Calculated properties

Calculations on cesium thallium trichloride (CsTlCl₃) (#225) with GLLB-SC yield an electron band mass of 0.34 m_0.
Calculations on HfTaO4 (I41/a) with MACE-MPA-0 (machine-learned potential) yield a total energy with respect to the R3̄m structure of -32.90 meV/atom.